Computed values

Formula & Space group & System & Theory & Remark & Highest-frequency Γ mode without LO–TO splitting [cm-1] \\
\hline
FeTeSe & Pmn2$_{1}$ & +1.5% strain along [010], no Poisson relaxation & PET-OMat-S (machine-learned potential) & without LO-TO splitting & 268 \\